Within DFT (r2SCAN), rhombohedral Ag<sub>2</sub>Ga<sub>5</sub> (space group No. 166) is found to have an E<sub>form</sub> of 0.2 eV/atom. tetragonal Ta<sub>4</sub>MnNi (space group No. 97) was studied in DFT (r2SCAN), where its E<sub>form</sub> equals -0.1 eV/atom. triclinic Cd<sub>2</sub>Co<sub>3</sub>O<sub>8</sub> (space group No. 2) was studied in r²SCAN+U, where its E<sub>form</sub> equals -1.1 eV/atom. Within r²SCAN+rVV10, hexagonal GdUH<sub>2</sub>I<sub>4</sub> (space group No. 187) is found to have an E<sub>form</sub> of -1.2 eV/atom. monoclinic Zn<sub>2</sub>InGa<sub>8</sub> (space group No. 8) was studied in DFT (r2SCAN), where its E<sub>form</sub> equals 0.1 eV/atom. Within DFT (r2SCAN), orthorhombic Y<sub>2</sub>PdAg<sub>3</sub> (space group No. 25) is found to have an E<sub>form</sub> of -0.4 eV/atom. La2Ni2Ru (space group C2/c) was studied in DFT (r2SCAN), where its E<sub>form</sub> equals -0.2 eV/atom. Within r²SCAN+rVV10, tetragonal LiCuI<sub>2</sub> (space group No. 122) is found to have an E<sub>form</sub> of -0.8 eV/atom. Within DFT (r2SCAN), CuCrZrS4 (space group Imma) is found to have an E<sub>form</sub> of -1.2 eV/atom. Within DFT (r2SCAN), monoclinic Ca<sub>3</sub>Ce<sub>2</sub>HfP<sub>6</sub> (space group No. 12) is found to have an E<sub>form</sub> of -1.5 eV/atom. KLiHg2Br6 (space group R-3) was studied in r²SCAN+rVV10, where its E<sub>form</sub> equals -1.0 eV/atom. Within DFT (r2SCAN), orthorhombic Ti<sub>2</sub>Co<sub>3</sub>Ir<sub>3</sub> (space group No. 47) is found to have an E<sub>form</sub> of -0.5 eV/atom. Within DFT (r2SCAN), rhombohedral YGa<sub>3</sub> (space group No. 166) is found to have an E<sub>form</sub> of -0.6 eV/atom. tetragonal CdSnBi<sub>2</sub> (space group No. 122) was studied in r²SCAN+rVV10, where its E<sub>form</sub> equals 0.1 eV/atom. Within DFT (r2SCAN), rhombohedral Rb<sub>4</sub>CaPu<sub>3</sub>O<sub>8</sub> (space group No. 166) is found to have an E<sub>form</sub> of -2.7 eV/atom. Pd5Ag2Te (space group I4mm) was studied in DFT (r2SCAN), where its E<sub>form</sub> equals -0.1 eV/atom. tetragonal CuMnSe<sub>2</sub> (space group No. 115) was studied in DFT (r2SCAN), where its E<sub>form</sub> equals -0.5 eV/atom. tetragonal TbNi₂P₂ (space group I4/mmm) was studied in DFT (r2SCAN), where its E<sub>form</sub> equals -1.1 eV/atom. Mn2Cu2Al3 (space group Cmmm) was studied in DFT (r2SCAN), where its E<sub>form</sub> equals -0.2 eV/atom. Within r²SCAN+rVV10, tetragonal AgZnTe<sub>2</sub> (space group No. 122) is found to have an E<sub>form</sub> of -0.2 eV/atom. tetragonal SrPd<sub>2</sub>InSi (space group No. 129) was studied in DFT (r2SCAN), where its E<sub>form</sub> equals -0.8 eV/atom. Within DFT (r2SCAN), Ca2Ir2InGe3 (space group Cm) is found to have an E<sub>form</sub> of -0.6 eV/atom. Within DFT (r2SCAN), hexagonal CoNiP (space group No. 189) is found to have an E<sub>form</sub> of -0.5 eV/atom. orthorhombic GdIn (space group No. 47) was studied in DFT (r2SCAN), where its E<sub>form</sub> equals -0.6 eV/atom.